* trigonal Mg4V2O9 (P-3c1), holes: HSE06 + spin-orbit coupling highest power factor over relaxation time (300 K) 15 ×10¹⁰ W/(m K² s), highest power factor over relaxation time (600 K) 28 ×10¹⁰ W/(m K² s), highest power factor over relaxation time (900 K) 31 ×10¹⁰ W/(m K² s)
* monoclinic Sr3Si2As4 (C2/c), electrons: HSE06 + spin-orbit coupling highest power factor over relaxation time (300 K) 9.3 ×10¹⁰ W/(m K² s), highest power factor over relaxation time (600 K) 26 ×10¹⁰ W/(m K² s), highest power factor over relaxation time (900 K) 40 ×10¹⁰ W/(m K² s)
* monoclinic Ba2Ti4O9F2 (C2/m), holes: HSE06 + spin-orbit coupling (remark: The holes are so heavy that they may hop rather than move in bands, which the calculation assumes) highest power factor over relaxation time (300 K) 17 ×10¹⁰ W/(m K² s), highest power factor over relaxation time (600 K) 23 ×10¹⁰ W/(m K² s), highest power factor over relaxation time (900 K) 25 ×10¹⁰ W/(m K² s)
* K2ThF6 (P-62m), holes: r2SCAN + spin-orbit coupling (remark: The holes are so heavy that they may hop rather than move in bands, which the calculation assumes) highest power factor over relaxation time (300 K) 11 ×10¹⁰ W/(m K² s), highest power factor over relaxation time (600 K) 13 ×10¹⁰ W/(m K² s), highest power factor over relaxation time (900 K) 13 ×10¹⁰ W/(m K² s)
* rhombohedral BaSrO2 (R-3m), electrons: HSE06 + spin-orbit coupling highest power factor over relaxation time (300 K) 11 ×10¹⁰ W/(m K² s), highest power factor over relaxation time (600 K) 30 ×10¹⁰ W/(m K² s), highest power factor over relaxation time (900 K) 54 ×10¹⁰ W/(m K² s)
* Pb2HgO2Cl2 (C2/m), holes: r2SCAN + spin-orbit coupling highest power factor over relaxation time (300 K) 5.1 ×10¹⁰ W/(m K² s), highest power factor over relaxation time (600 K) 15 ×10¹⁰ W/(m K² s), highest power factor over relaxation time (900 K) 25 ×10¹⁰ W/(m K² s)
* Ca4YO(BO3)3 (Cm), electrons: HSE06 + spin-orbit coupling highest power factor over relaxation time (300 K) 3.2 ×10¹⁰ W/(m K² s), highest power factor over relaxation time (600 K) 9.2 ×10¹⁰ W/(m K² s), highest power factor over relaxation time (900 K) 16 ×10¹⁰ W/(m K² s)
* monoclinic Ba2LaSbO6 (C2/m), electrons: HSE06 + spin-orbit coupling highest power factor over relaxation time (300 K) 8.2 ×10¹⁰ W/(m K² s), highest power factor over relaxation time (600 K) 26 ×10¹⁰ W/(m K² s), highest power factor over relaxation time (900 K) 45 ×10¹⁰ W/(m K² s)
* monoclinic Mg2Ge2As3P (C2), holes: HSE06 + spin-orbit coupling highest power factor over relaxation time (with a coefficient of at least 100 microvolt per K, 300 K) 7.2 ×10¹⁰ W/(m K² s)
* orthorhombic BaSc2S4 (Pnma), holes: r2SCAN + spin-orbit coupling highest power factor over relaxation time (300 K) 5.5 ×10¹⁰ W/(m K² s), highest power factor over relaxation time (600 K) 16 ×10¹⁰ W/(m K² s), highest power factor over relaxation time (900 K) 27 ×10¹⁰ W/(m K² s)
* rhombohedral ZnTi(SO4)3 (R3c), electrons: r2SCAN + spin-orbit coupling (remark: The electrons are so heavy that they may hop rather than move in bands, which the calculation assumes) highest power factor over relaxation time (300 K) 8.4 ×10¹⁰ W/(m K² s), highest power factor over relaxation time (600 K) 6.9 ×10¹⁰ W/(m K² s), highest power factor over relaxation time (900 K) 5.7 ×10¹⁰ W/(m K² s)
* cubic MgCd3O4 (P-43m), holes: r2SCAN + spin-orbit coupling (remark: The undoped crystal's own electrons and holes change the coefficient by 10 μV/K or more up to 10¹⁸ per cm³ at 600 K and up to 10¹⁹ at 900 K, and the second set's often at heavier doping and lower temperature too. Those values, of which some even have their sign reversed, hang on the gap, and on giving electrons and holes the same relaxation time. r2SCAN usually makes a gap too narrow. HSE06 gives these bands a gap of 1.83 eV) highest power factor over relaxation time (300 K) 48 ×10¹⁰ W/(m K² s), highest power factor over relaxation time (600 K) 67 ×10¹⁰ W/(m K² s), highest power factor over relaxation time (900 K) 72 ×10¹⁰ W/(m K² s)
* rhombohedral HgGa2Se2 (R-3m), electrons: r2SCAN + spin-orbit coupling highest power factor over relaxation time (300 K) 12 ×10¹⁰ W/(m K² s), highest power factor over relaxation time (600 K) 41 ×10¹⁰ W/(m K² s), highest power factor over relaxation time (900 K) 80 ×10¹⁰ W/(m K² s)
* AgBi4F13 (I-4), holes: r2SCAN + spin-orbit coupling (remark: The holes are so heavy that they may hop rather than move in bands, which the calculation assumes) highest power factor over relaxation time (300 K) 1.8 ×10¹⁰ W/(m K² s), highest power factor over relaxation time (600 K) 1.2 ×10¹⁰ W/(m K² s), highest power factor over relaxation time (900 K) 0.86 ×10¹⁰ W/(m K² s)
* orthorhombic Zn2VN3 (Cmc2_1), holes: HSE06 + spin-orbit coupling highest power factor over relaxation time (300 K) 10 ×10¹⁰ W/(m K² s), highest power factor over relaxation time (600 K) 27 ×10¹⁰ W/(m K² s), highest power factor over relaxation time (900 K) 44 ×10¹⁰ W/(m K² s)
* tetragonal Cd2SeS (I-42d), electrons: HSE06 + spin-orbit coupling highest power factor over relaxation time (300 K) 1.5 ×10¹⁰ W/(m K² s), highest power factor over relaxation time (600 K) 4.1 ×10¹⁰ W/(m K² s), highest power factor over relaxation time (900 K) 7.4 ×10¹⁰ W/(m K² s)